Computed values

When ordered Cd₀.₈Mg₀.₂Te (R3m) is calculated with GGA-PBEsol, the m_e* is 0.08 m0.
When YZn3PAs2 (P-6m2) is calculated with DFT-LDA, the m_e* is 0.08 m0.
We ran r²SCAN on Sn₃Ti₂O₁₀ (P4₂/mnm) and found that its m_e* is 1.00 m0.
We ran DFT-LDA on NbSe₂Br₂ (C2/m) (remark: doubtful) and found that its m_e* is 0.52 m0.
We ran TPSS on In₃TeSeS (Cm) (at p = 3 GPa) and found that its m_e* is 0.12 m0.
We ran r²SCAN on orthorhombic yttrium chromite (ε_biax = +2% in the (100) plane, all other strains zero) (remark: not the ground state; doubtful) and found that its m_e* is 1.54 m0.
We ran GGA-PBE on stannic oxide (P3₂21) and found that its m_e* is 0.32 m0. As measured, SnO2 (P42/mnm) has an electron mass of 0.3 m_e (density-of-states).
When MgGeSn₄O₆ (P4mm) (at p = 1.5 GPa) is calculated with rev-vdW-DF2, the m_e* is 0.32 m0.
When GeSnSi₄N₈ (P1) is calculated with GGA-PBEsol, the m_e* is 0.35 m0.
When InAlN2 (P3m1) (+1.5% uniaxial strain along [0001]) is calculated with PBE+D3(BJ), the m_e* is 0.12 m0.
We ran WC on InSc₅N₆ (P2/m) (+0.8% (001) biaxial strain) and found that its m_e* is 0.25 m0.
We ran r²SCAN on Ti₂YKO₆ (P4/mmm) (remark: doubtful) and found that its m_e* is 0.62 m0.